BLaPt3 (space group P4mm, no. 99) by PBEsol => density of states within about 0.2 eV of the Fermi level 0.132 states/eV per atom, shear modulus (Hill average) 67.50 GPa, Young's modulus (Hill average) 180.7 GPa, elastic constant C11 262.4 GPa, elastic constant C12 157.8 GPa, elastic constant C13 141.6 GPa
Ca3CdO (space group Pm-3m, no. 221) by r2SCAN => density of states within about 0.2 eV of the Fermi level 0.521 states/eV per atom
AlNi2Ti (space group Fm-3m, no. 225), -1.6% (001) biaxial strain by r2SCAN => density of states within about 0.2 eV of the Fermi level 0.805 states/eV per atom, mean Fermi velocity 3.044 10⁵ m/s, energy relative to the unstrained cell 4.248 meV/atom, mean in-plane stress, positive in tension -2.994 GPa
Al5MoNbPt (space group Pmm2, no. 25) by BEEF-vdW => density of states within about 0.2 eV of the Fermi level 0.453 states/eV per atom
rutile-type O2Ru, [110], [001] shear strain component = +4.5% by TPSS => density of states within about 0.2 eV of the Fermi level 0.535 states/eV per atom
C4NbW2Zr (space group C2/m, no. 12) by vdW-DF2 => density of states within about 0.2 eV of the Fermi level 0.293 states/eV per atom
Fe2MnSi (space group Fm-3m, no. 225), +2% (001) biaxial strain by PBEsol => density of states within about 0.2 eV of the Fermi level 0.837 states/eV per atom, mean Fermi velocity 1.445 10⁵ m/s, spin polarisation near the Fermi level 94.88 %, largest spin moment on one atom 2.387 μB, magnetocrystalline anisotropy (positive for an easy axis) -0.002 meV/atom, magnetocrystalline anisotropy per volume (positive for an easy axis) -0.025 MJ/m³
Al3Cu3Rh (space group R3m, no. 160) by r2SCAN => density of states within about 0.2 eV of the Fermi level 0.380 states/eV per atom
NiPtAl2 (space group P4/mmm), +1.5% shear strain between [100] and [001] by HSE06 => density of states within about 0.2 eV of the Fermi level 0.271 states/eV per atom, mean Fermi velocity 9.868 10⁵ m/s, energy relative to the unstrained cell 0.932 meV/atom, shear stress 1.550 GPa
Cu6In2SbSn (space group P-6m2, no. 187) by r2SCAN => density of states within about 0.2 eV of the Fermi level 0.324 states/eV per atom
Co6Ga2Al (space group C2/m) by HSE06 => density of states within about 0.2 eV of the Fermi level 0.230 states/eV per atom, spin polarisation near the Fermi level -16.91 %, largest spin moment on one atom 1.817 μB
AgAuInNi2 (space group R3m, no. 160) by LDA (VWN) => density of states within about 0.2 eV of the Fermi level 0.922 states/eV per atom
Cu2S4VZn (space group I-4, no. 82), constrained to the Cu2ZnSnS4 lattice by PBEsol => density of states within about 0.2 eV of the Fermi level 0.379 states/eV per atom, spin polarisation near the Fermi level 99.98 %, largest spin moment on one atom 1.131 μB
AgCuRu6 (space group C2/m, no. 12), constrained to the Co6AgCu lattice by HSE06 => density of states within about 0.2 eV of the Fermi level 0.951 states/eV per atom
Ca2CuFe2 (space group Immm, no. 71) by PBEsol+SOC (remark: not the ground state) => density of states within about 0.2 eV of the Fermi level 1.121 states/eV per atom, largest spin moment on one atom 2.281 μB, largest orbital moment on one atom, in size 0.059 μB
CuO3Y (space group R-3c, no. 167), +1.6% (0001) biaxial strain by r2SCAN => density of states within about 0.2 eV of the Fermi level 0.242 states/eV per atom, energy relative to the unstrained cell 5.938 meV/atom, mean in-plane stress, positive in tension 5.504 GPa